According to DFT-PBEsol, a neutral P monovacancy (VP) in AlBa2SiP (P-1, #2) (30-atom cell, from the pure elements) has a formation energy E_f of 1.94 eV.